Relaxed structures from a DFT study of CoCp(CO)2 adsorbed on fluorinated monoclinic HfO2(-111), with 18.3 F per nm²

They can include metastable forms and reference structures, such as a clean host or a free molecule. Learned potentials proposed many of the starting structures, and made any amorphous part.

A slab (C7CoF48H5Hf36O50), relaxed in r2SCAN+rVV10 with the first 48 atoms held:
147
Lattice="11.8704 0 0 -4.9449 11.0328 0 0 0 32" pbc="T T F"
F 9.338 1.95 5.002
F 3.736 5.632 5
F -1.868 9.308 5
F 0.893 5.012 5.549
F 6.496 1.331 5.55
F 7.156 8.689 5.55
F 2.478 2.905 5.79
F 8.741 6.584 5.793
F 3.136 10.257 5.793
F -0.059 2.375 5.91
F 6.208 6.051 5.912
F 0.603 9.726 5.913
F 7.902 3.656 6.112
F 2.297 7.333 6.113
F -3.308 11.009 6.113
F 10.588 0.273 6.436
F 4.982 3.952 6.436
F -0.624 7.63 6.437
O 4.238 0.622 6.831
Hf 9.644 2.478 6.787
O -1.368 4.301 6.831
Hf 4.039 6.155 6.787
O 4.898 7.978 6.832
Hf -1.566 9.832 6.787
Hf 6.326 0.195 7.047
Hf 0.721 3.875 7.045
Hf 6.986 7.552 7.046
Hf 3.796 2.488 7.232
Hf -1.809 6.166 7.234
Hf 4.457 9.844 7.234
F 8.348 0.873 7.5
F 2.743 4.551 7.499
F -2.862 8.229 7.502
Hf 0.484 0.349 7.714
Hf 6.749 4.027 7.713
Hf 1.143 7.705 7.713
F 1.806 2.053 7.871
O 5.873 2.157 7.941
F 8.072 5.729 7.873
O 0.267 5.835 7.941
F 2.467 9.407 7.875
O 6.533 9.512 7.942
O -0.677 2.062 8.205
O 5.588 5.74 8.205
O -0.017 9.419 8.206
O 8.494 3.226 8.455
O 2.889 6.904 8.455
O -2.716 10.583 8.455
O 3.807 2.904 9.191
O -1.792 6.582 9.173
O 4.476 10.282 9.164
O 6.599 0.214 9.493
O 1.015 3.876 9.518
O 7.261 7.563 9.48
O 0.216 0.258 9.82
O 6.474 3.933 9.82
O 0.875 7.596 9.815
Hf 5.503 1.985 10.12
Hf -0.11 5.655 10.117
Hf 6.15 9.332 10.097
O 4.855 7.774 10.227
O 4.215 0.42 10.296
Hf -0.278 2.32 10.321
O -1.394 4.101 10.266
Hf 5.974 6.001 10.297
Hf 0.37 9.666 10.273
Hf 8.535 3.481 10.515
Hf 2.934 7.142 10.491
O -1.589 9.044 10.498
Hf -2.682 10.827 10.497
O 9.647 1.694 10.55
O 4.026 5.352 10.554
Hf 8.366 0.133 10.712
Hf -2.843 7.479 10.712
Hf 2.763 3.768 10.764
O 1.776 1.827 11.037
O 8.021 5.542 10.976
O 2.421 9.2 10.961
O 7.263 1.922 11.342
O -3.98 9.257 11.337
O 1.642 5.566 11.377
O 5.072 10.183 11.638
O 4.435 2.845 11.703
O -1.143 6.575 11.651
O 6.032 6.369 12.338
O 0.371 9.82 12.328
O -0.207 2.639 12.362
O 8.885 3.766 12.604
O 3.27 7.381 12.589
O -2.348 10.969 12.591
O 3.003 10.964 12.825
F 6.409 3.8 12.933
O -3.226 7.325 12.859
F 0.074 0.064 12.98
O 2.387 3.575 12.954
Hf 2.145 9.102 13.045
Hf 1.462 1.707 13.145
Hf 7.737 5.478 13.067
F 0.826 7.368 13.195
F 5.581 1.164 13.278
F -0.146 5.025 13.421
F 6.148 8.7 13.451
Hf 2.043 5.586 13.588
Hf -3.635 9.332 13.601
Hf 5.013 10.678 13.624
Hf 7.579 1.938 13.7
Hf 4.488 3.284 13.694
Hf -1.217 7 13.673
O 9.648 1.564 13.776
O 4.085 5.19 13.817
O -1.63 8.911 13.988
Hf -0.697 10.666 13.972
Hf -1.401 3.382 14.064
Hf 4.868 7.045 14.072
F 3.348 1.646 14.223
F -2.434 5.505 14.39
F 3.852 9.132 14.36
F 0.337 2.236 14.72
F 6.593 5.841 14.69
F 1.057 9.605 14.67
F -3.205 10.952 14.803
F 8.39 3.363 14.925
F 2.788 6.999 14.906
F 5.988 2.741 14.964
F 7.615 0.723 15.188
F 1.532 4.76 15.208
F 7.959 8.348 15.208
F 6.006 10.522 15.265
F -0.346 6.834 15.361
F 4.36 0.017 15.831
O 3.783 3.489 15.901
F -1.149 3.806 15.89
F 5.168 7.49 15.877
C 3.04 3.124 16.745
H 0.338 0.52 16.964
H 2.944 0.113 17.508
C 0.871 0.886 17.827
Co 1.932 2.686 17.92
C 1.231 4.272 17.97
O 0.76 5.31 18.04
C 2.251 0.669 18.119
C 0.357 1.714 18.847
H -0.646 2.109 18.896
C 2.568 1.314 19.362
H 3.536 1.329 19.836
C 1.407 1.97 19.806
H 1.315 2.583 20.689
